We ran a mean-field microkinetic model on optB88-vdW//rev-vdW-DF2 (worse than guessing on published processes) on MoSi2 deposited by thermal ALD (MoO2Br2 pulse, then SiH2I2 pulse) on Mo/Si-terminated tetragonal MoSi2(110) (doses: 10 Pa for 2 s then 100 Pa for 10 s, with 5 s purges) (remark: this model missed its lab check; some by-products' volatility is assumed; no growth of MoSi2, with solid SiO2 favoured; that may be false, as this functional puts deposition too far uphill) and found that its net Mo loading per cycle at T = 400 °C is 0.00 atoms/nm² and its net Si loading per cycle at T = 400 °C is 0.00 atoms/nm². When a substitutional Ge impurity at the Zr site complexed with a substitutional Si impurity at the Zr site (Ge_Zr–Si_Zr) in monoclinic zirconium(IV) oxide (energetically preferred configuration in each charge state) is calculated with HSE06 (remark: the supercell may bias an open shell's anisotropy; not checked against measurements), the ΔEf (q = +1, EF = E_VBM) at a hydrostatic volume change ΔV/V0 = -1.5% is -57 meV, the ΔEf (q = +1, EF = E_VBM) at a hydrostatic volume change ΔV/V0 = +1.5% is 25 meV, the change in defect formation energy at +2% biaxial strain in the (001) plane for charge state +1, with the Fermi level at the VBM is 171 meV, the formation energy change ΔE_form at the VBM for defect charge +1 (uniaxial stress ∥ [100], -1% strain) is -34 meV and the formation energy change ΔE_form at the VBM for defect charge +1 (uniaxial stress ∥ [100], +1% strain) is 20 meV. We ran r²SCAN+rVV10 on a Ti atom (bonded to 4 O, and to 2 O of the surface) of intact adsorbed Ti(OiPr)4 on hydroxylated monoclinic HfO2(-111) surface (2.3 terminal OH/nm², 2.3 bridging OH/nm²) (coverage 0.57 × 10¹⁴ cm⁻²) and found that its shortest Ti–O bond length is 1.78 Å, its maximum bond distance r_max(Ti–O) is 2.02 Å, its shortest adsorbate–surface Ti–O distance is 2.13 Å, its d_max(Ti–O) to the surface is 2.20 Å and its vertical distance above the highest heavy atom of the adsorbate-free surface is 0.9 Å. When a surface Ir atom (bonded to 9 Ir, and to W of the adsorbate; level with the adsorbate-free surface's top heavy atom) beside the adsorbed product of the step W(CO)6 → W(CO)5* + CO* on bare Ir(111) (coverage 0.98 per nm²) is calculated with r²SCAN ΔSCF on r²SCAN+rVV10 geometries (remark: its lab check passed, but had no case like this; the product may have lower forms), the Ir 4f7/2 core-level binding energy (CLBE, Fermi-level reference, aligned to one measured peak) is 60.42 eV, the Ir 4f7/2 CLS relative to the substrate component is -0.39 eV, the Ir 4f7/2 BE shift from the substrate line (initial-state part only) is -0.42 eV and the final-state term of ΔEB(Ir 4f7/2) relative to the substrate peak is 0.03 eV. We ran PBE0-D3(BJ)//ωB97X-D3(BJ) on the gas-phase dissociation Cu(acac)(C2Me2) → Cu(acac) + MeC≡CMe (C2Me2: 2-butyne, acac: acetylacetonato) (remark: not checked against measurements) and found that its D_0 is 1.69 eV. When loss of N(CH3)3 from surface-bound AlH2(N(CH3)3), giving AlH2* + N(CH3)3*, on Al/Ru-terminated RuAl(110) is calculated with harmonic transition-state theory on RPBE//rev-vdW-DF2, the 200 °C forward rate constant, log10(k/s⁻¹) is -6.9, the 300 °C forward rate constant, log10(k/s⁻¹) is -3.5, the 400 °C forward rate constant, log10(k/s⁻¹) is -1.1 and the log10 of the backward rate constant in site⁻¹ s⁻¹ at 300 °C and unit coverages is 2.6. We ran rev-vdW-DF2 on r²SCAN+rVV10 geometries on the reaction Si-O + H2 → Si-H + H-O of one molecule with one Si-O bond in amorphous-phase La2Si2O7 (averaged over 3 representative bonds) (remark: barely checked against measurements; a learned potential made the glass; probably about 0.2 eV too low, to judge by coupled cluster on molecules; the search is unsure in glasses with a metal; at some sites the attacked bond doesn't fully break; includes the molecule's move from another atom, where it may react more easily) and found that its reaction barrier measured from the molecule's most stable state beside the bond is 1.96 eV. When a Ga atom (bonded to 4 O at 1.81 to 1.87 Å) (the 2nd highest in coupling of 4 such) in a-GaZnO (Ga:Zn = 2:1) (no defects, quench #6) is calculated with HSE06 on r²SCAN geometries (remark: such values missed their lab check; a learned potential made the glass), the C_Q(⁷¹Ga) is -14.0 MHz. When hydrogen interstitial (H_i) in a-In-Ga-Zn-O with In:Ga:Zn = 5:1:6 (N = 162 atoms, sample 6, EF − E_CBM = 0, with respect to ½H2) is calculated with HISS (remark: a learned potential made the glass; not checked against measurements), the formation energy of the most favorable site in the +1 charge state is -0.75 eV. We ran r²SCAN+rVV10 on r²SCAN geometries on a single Co interstitial in silicon-rich amorphous SiN:H with 13% H content (ensemble mean over amorphous models, lowest-energy site in each) (remark: not checked against measurements; the glass is a bond-switching model) and found that its (+1/−1) defect level above the top of the valence band is 1.00 eV. We ran r²SCAN ΔSCF on a Zn atom (with a share of the trapped electrons; neighbours O at 1.99, 2.02 and 2.31 Å; nearest metal Zn at 2.42 Å; 3.27 Å from the defect) at interstitial H (charge -1; as a hydroxyl; nearest metals Zn at 2.5 Å, Zn at 2.5 Å, Zn at 3.3 Å, Zn at 3.4 Å and Zn at 3.6 Å) in a-GaZnO (Ga:Zn = 1:5) (remark: not checked against measurements; a learned potential made the glass; it may ionize in a larger cell; metals trap two of the electrons, and in HSE06 such forms are almost never as stable as charge +1; without the cell's charged background, about 0.2 eV higher per unit of positive charge) and found that its Zn 2p core-level shift (CLS) from the mean Zn binding energy in the pristine film is -0.25 eV. We ran PBEsol + non-self-consistent spin-orbit coupling on rescaled r²SCAN geometries on a freestanding 1.18-nm-thick (001)-oriented thin film of ditungsten nitride (W2N) in I4_1/amd (atomic layers: 18, termination: W on N (both surfaces), as-cut outer layer spacing: 0.14 Å) and found that its density of states at the Fermi level is 0.646 states/(eV atom). We ran HSE06 + one-dimensional multiphonon theory on a substitutional Ta impurity at the Al site (Ta_Al) in sapphire (aluminum(III) oxide) (total spin moment of 1 μB in the -3 charge state and 0 μB in the -4 charge state, with a metastable structure in the -3 charge state) (remark: one charge is never the lowest (negative U); an unsure charge correction; other routes probably dominate; the repulsion is overstated; such values missed their lab check badly, and real capture can be far faster) and found that its direct multiphonon-emission cross section for conduction-band electron capture at room temperature, q = -3 is 5.1e-23 cm², its direct multiphonon-emission cross section for conduction-band electron capture at 150 K, q = -3 is 1.6e-24 cm², its direct multiphonon-emission cross section for conduction-band electron capture at 450 K, q = -3 is 2.4e-22 cm², its direct multiphonon rate coefficient for electron capture at room temperature into the defect with initial charge q = -3 is 9.6e-16 cm³/s and its Ea of the electron capture cross section around 300 K, defect initially in charge state -3 is 0.11 eV. We ran transition-state theory on RPBE with r²SCAN+rVV10's prefactor on a lone Ag adatom at a square-microfaceted A step on Zn(0001) (remark: the same calculation in r2SCAN+rVV10 missed its lab check on barriers; only a scale, as the barrier is under 3 kT) and found that its hopping rate per path for step descent at 25 °C is 1.4e+12 s⁻¹, its hopping rate per path for step descent at 100 °C is 1.4e+12 s⁻¹, its hopping rate per path for step descent at 250 °C is 1.4e+12 s⁻¹ and its hopping rate per path for step descent at 400 °C is 1.4e+12 s⁻¹. We ran PBEsol ΔSCF on r²SCAN geometries on a Te-on-Cd antisite (Te_Cd) in zincblende cadmium(II) telluride in F-43m (charge 0, atom: Te with 3 Te at 2.94 Å, part of the defect) (remark: such values missed their lab check, which had only other elements) and found that its Te 3d binding energy shift with respect to the pristine bulk is 0.46 eV. When the reaction H2O(g) → OH* + H* (dissociative adsorption; OH goes to the Ge atom and H to the Sn atom) at the two atoms of one dimer (bare Ge and bare Sn) on clean Ge(001)-2×1 (2.56 nm² cell) is calculated with HSE06-D3(BJ)//r²SCAN+rVV10 (remark: not checked against measurements), the ΔE_ads before reaction (negative if bound) is -0.60 eV and the reaction energy relative to the separated reactants is -0.72 eV. When an N atom (in C8H24N4Ta; bonded to 2 C and Ta; N-C 1.45 to 1.46 Å, N-Ta 2.04 Å) of the adsorbed product of the step Ta(NMe2)5 → Ta(NMe2)4* + NMe2* on pristine p(2×2)-reconstructed Ge(100) with buckled dimers (coverage 0.78 × 10¹⁴ cm⁻²) is calculated with r²SCAN+rVV10 (remark: the product may have lower forms), the vertical distance above the highest heavy atom of the adsorbate-free surface is 4.1 Å. When AlCl3 adsorbed on Al-terminated Al3Ta(110) precovered with 5.7 I per nm² (1.4 nm² cell) is calculated with rev-vdW-DF2, the Bader net charge Q_ads is -0.14 e, the adsorption-induced work function change is 0.47 eV and the highest harmonic vibrational frequency of the adsorbate is 559 1/cm. When a substitutional Mg impurity at the Ti site complexed with a vacant O site (Mg_Ti–Va_O) in rutile titanium(IV) oxide in P4_2/mnm (charge -1, spin 1/2, about C1 symmetry, nucleus: O with 3 Ti at 1.88 to 2.05 Å, 2.05 Å from the atom with the most spin, mean of 2 alike) is calculated with HSE06, the Np↑ − Np↓ in the atom's PAW sphere is -0.006 electrons. We ran rev-vdW-DF2 on the band of the Hf-O stretch of O bonded to Hf and three Mg (mixed with the Mg-O stretch of O bonded to Hf and three Mg; skeletal bend at Mg bonded to six O; one mode per cell) at the reacting site after the step O-H* + HfCl4 → O-HfCl3* + HCl on hydroxylated MgO(111), with 13.1 bridging OH per nm² (0.9 nm² cell) (remark: the product may have lower forms) and found that its average length of the bonds undergoing the stretching vibration is 1.938 Å. We ran HSE06 on an O vacancy with added Cl near the interface of SiO2 on Si(001) (model 2) (0.8 Å into the Si from interface 1) (remark: one site in one model; the passivant doesn't stay bonded at the defect; its rebonding leaves an atom further out short of a bond; its depth differs with its charge) and found that its M_tot (spin) for charge state 0 is 1 μB, its closest-neighbor bond length of the Cl atom, to Si, charge state 0 is 2.029 Å, its IAO atomic charge of Cl for the defect in charge state 0 is -0.28 e and its largest atomic Hirshfeld spin population, on Si, charge state 0 is 0.59 μB. When the gas-phase oxidative addition Ir(hfac)(CO) + CH3OH → IrH(CH3O)(hfac)(CO) (hfac: hexafluoroacetylacetonate) is calculated with PBE0-D3(BJ)//ωB97X-D3(BJ) (remark: the same calculation in ωB97M-V missed its lab check on transition metals' reaction enthalpies), the enthalpy of reaction at 298 K is -125.1 kJ mol⁻¹. We ran harmonic transition-state theory on RPBE//rev-vdW-DF2 on the reaction Co(EtCp)2* → Co(EtCp)* + (EtCp)* on Si-terminated CoSi2(111) precovered with 4.7 I per nm² (1.49 nm² cell) (remark: DFT didn't follow the whole path; may be too fast, as any rise to the separated fragments isn't counted) and found that its log10 of the probability of reaction per impinging gas molecule at 300 °C, provided the layer does not block it is -31.4. We ran rev-vdW-DF2 on adsorbed N2 on Rh(111) (cyclopentadienyl precoverage 1.9 nm⁻²) (lateral cell area: 1.57 nm²) (remark: this method missed its lab check on clean surfaces) and found that its adsorption energy ΔE_ads (exothermic negative) is -0.63 eV. When an O vacancy with 2 N in place of 2 O beside it near the interface of SiO2 on the polar faces of GaN (0.7 Å into the amorphous SiO2 from interface 1, the Ga face, (0001), of GaN against SiO2) is calculated with r2SCAN (remark: one site in one model; one charge is only metastable; involves a charge at which two N have bonded as N2 or its anion; the defect moves or rebonds away from this site; includes a wider rearrangement of the stack; the same calculation in HSE06 missed its lab check), the E(+2/+1) − EV, with EV of GaN is -0.12 eV. When an F atom (in F5Mo; bonded to Mo, and to In of the surface; F-Mo 2.07 Å, F-surface In 2.17 Å) of reacted MoF6 (split into F5MoO (with O from the slab, on In) and F (on In)) on In2O3(111) (bixbyite, clean surface) (coverage 0.56 × 10¹⁴ cm⁻²) is calculated with r²SCAN on r²SCAN+rVV10 geometries (remark: other products may be lower), the Bader charge on F in the ground state is -0.75 e, the Bader charge of F with the core hole (hole charge included) is -0.02 e and the increase in the adsorbate's Bader electron population with the core hole (an overestimate of the charge transfer) is 0.30. We ran r²SCAN+rVV10 on monoclinic (P21/c) ZrO2 with Ca on 6.25% of the cation sites and Mo on 6.25% of the cation sites (stress-free, one quasi-random Zr28Ca2Mo2O64 cell) (remark: not checked against measurements) and found that its ΔE vs. Pca2_1 is -21.2 meV per formula unit. We ran rev-vdW-DF2 on NO adsorbed on Si-terminated NiSi2(111) with 15.6 × 10¹⁴ atoms/cm² of predeposited Si (lateral cell area: 1.15 nm²) (remark: this method missed its lab check on clean surfaces; the surface itself rearranges) and found that its adsorption energy ΔE_ads (exothermic negative) is -1.66 eV and its change in adsorbate binding energy from the clean surface (positive = weakened, negative = strengthened) is -0.03 eV. We ran HSE06 on r²SCAN geometries on SnO2 (P42/mnm) with I on 3.12% of the O sites (1.7×10²¹ cm⁻³) (periodic array of neutral dopants, at the undoped r2SCAN lattice, site symmetry m, no spin-orbit coupling) (remark: not checked against measurements; the host is distorted throughout the cell; another form is close in energy, and other methods may prefer it) and found that its impurity potential seen by electrons 1.90 eV from EC at a crystal momentum transfer of 0.82 Å⁻¹ (rms matrix element × V_cell) is 43 eV Å³. We ran ωB97X-D3(BJ) on the gas-phase silylation WO2Cl2 + SiHCl3 → WO2(SiCl3)Cl + HCl and found that its ΔrS(298 K, 1 bar) is -9.2 J/(mol K) and its ZPE contribution to the enthalpy of reaction is -7.2 kJ mol⁻¹. We ran BEEF-vdW on rev-vdW-DF2 geometries on an ordered monolayer of the thiol C12H26S (R-SH → RS* + ½ H2, R = dodecyl) on clean aluminum (111) surface (Γ = 4.84 molecules nm⁻², 1/cell) (remark: this kind of calculation missed its lab check; such changes were mostly too negative; a thicker slab binds a little more weakly) and found that its work function difference (coated minus uncoated) is -0.77 eV. When a shorted capacitor of polar (Pca21) Hf0.5Zr0.5O2 (001) between W(110) electrodes (8 cation planes thick, ordered alloy, bcc W strained to fit the film, abrupt single-domain model, polarization counted from cubic fluorite, with 1/2 O added and 1/2 H added for each outermost cation at its top interface, polarized away from the top interface) is calculated with RPBE on r²SCAN+rVV10 geometries (remark: not checked against measurements), the out-of-plane electric field in the film (negative when opposite to the polarization) is 2.3 MV/cm.